Q: What does r2SCAN give for Co4Si3 [P21]?
A: The theoretical density is 7.13 g cm⁻³, the E_hull (compound itself excluded from the hull) is 42 meV atom⁻¹, the cohesive energy is 5.07 eV/atom and the density of states at the Fermi level is 0.37 per eV per atom.

Task: estimate the r2SCAN result for Al3MnTh2 [P63/mmc].
Answer: theoretical density 7.81 g cm⁻³, E_hull (compound itself excluded from the hull) 7 meV atom⁻¹, cohesive energy 4.71 eV/atom and density of states at the Fermi level 0.66 per eV per atom

Q: What does r2SCAN+U give for Mn4SiO10 [P-421m]?
A: The theoretical density is 5.05 g cm⁻³ and the E_hull (compound itself excluded from the hull) is 33 meV atom⁻¹.

Task: estimate the r2SCAN+rVV10 result for Bi2PdMg [Pm].
Answer: theoretical density 9.00 g cm⁻³, E_hull (compound itself excluded from the hull) 47 meV atom⁻¹, cohesive energy 3.16 eV/atom and density of states at the Fermi level 0.41 per eV per atom

Task: estimate the r2SCAN result for Mg3NbO5 [P1].
Answer: theoretical density 4.39 g cm⁻³, E_hull (compound itself excluded from the hull) 38 meV atom⁻¹ and cohesive energy 5.77 eV/atom

Task: estimate the r2SCAN+rVV10 result for Mo2RhTe4 [P-1].
Answer: theoretical density 7.59 g cm⁻³, E_hull (compound itself excluded from the hull) 16 meV atom⁻¹, cohesive energy 4.31 eV/atom and density of states at the Fermi level 0.50 per eV per atom

Q: What does r2SCAN give for Bi4Sn3Ba3 [Cmmm]?
A: The theoretical density is 7.41 g cm⁻³, the E_hull (compound itself excluded from the hull) is 131 meV atom⁻¹, the cohesive energy is 3.06 eV/atom and the density of states at the Fermi level is 0.55 per eV per atom.

Task: estimate the r2SCAN+rVV10 result for Pb3O2 [P21/m].
Answer: theoretical density 9.64 g cm⁻³, E_hull (compound itself excluded from the hull) 21 meV atom⁻¹, cohesive energy 4.00 eV/atom and density of states at the Fermi level 0.10 per eV per atom